Computed values

With GFN1-xTB (tight binding), we obtain for W4S5Se3 (P1, no. 1) an energy relative to the Cm order with 45% unlike pairs of -1.770 meV/atom.